Simulation summary

a free-standing (011) film of 8 cation layers cut from polar orthorhombic (Pca21) Hf0.5Zr0.5O2, polar axis c, Hf and Zr in alternate planes, with 3 HCl taken up on each face per 37 Å² cell | r2SCAN+rVV10 (remark: not checked against measurements; it may have no barrier to the lower form; only metastable) | mean bond length ⟨d⟩ between OH and its 3 cation neighbours on the face with positive bound charge: 2.20 Å | mean q_Bader of OH bound to 3 cations (P+ surface): -0.68 e | mean Bader charge of H2O bound to no cations (at the polarization's positive face): 0.05 e
isolated slab of 5 cation layers cleaved from bulk Fm-3m fluorite CeO2 parallel to (111), H2O uptake: 3 per 51 Å² per face | r2SCAN+rVV10 (remark: not checked against measurements; sensitive to the arrangement of H) | average bond length of 3-fold cation-coordinated OH at the termination with the higher vacuum level: 2.52 Å | average Bader charge of OH bridging 3 cations on the termination with the higher vacuum level: -0.68 e | average bond length d of H2O with 1 cation neighbor on the higher-vacuum-level side: 2.59 Å | average Bader charge of H2O bonded to 1 cation on the surface with the higher vacuum level: 0.00 e
unsupported ultrathin film of alpha-phase Al2O3 (corundum, R-3c) consisting of 8 cation layers parallel to (01-12), indices for (a, b, c) = (4.8, 4.8, 13.0) Å, 2 H2O(ads) per 24 Å² on each side | r2SCAN+rVV10 (remark: not checked against measurements) | average M–OH bond length for surface OH coordinated to 3 cations: 1.96 Å | mean Bader charge of surface μ_3-OH: -0.88 e | mean cation–H2O bond distance for 1-fold coordinated H2O at the surface: 1.91 Å | average q_Bader of surface H2O bound to 1 cation: -0.08 e
free-standing ZrO2 slab (parent phase: tetragonal P42/nmc, orientation: (112), cation layers: 8), indices for (a, b, c) = (3.6, 3.6, 5.2) Å, 3 HF(ads) per 37 Å² on each side | r2SCAN+rVV10 (remark: not checked against measurements; it may have no barrier to the lower form; only metastable) | average M–OH bond length for surface OH coordinated to 3 cations: 2.31 Å | mean Bader charge of surface μ_3-OH: -0.68 e | mean cation–H2O bond distance for 1-fold coordinated H2O at the surface: 2.28 Å | average q_Bader of surface H2O bound to 1 cation: 0.05 e
free-standing HfO2 slab (parent phase: tetragonal P42/nmc, orientation: (101), cation layers: 5), indices for (a, b, c) = (3.6, 3.6, 5.2) Å, 6 H2O(ads) per 45 Å² on each side | r2SCAN+rVV10 (remark: not checked against measurements) | average M–OH bond length for surface OH coordinated to 3 cations: 2.34 Å | mean Bader charge of surface μ_3-OH: -0.71 e | mean Bader charge of surface H2O species with no bonded cation neighbors: 0.00 e | mean cation–H2O bond distance for 1-fold coordinated H2O at the surface: 2.50 Å | average q_Bader of surface H2O bound to 1 cation: -0.02 e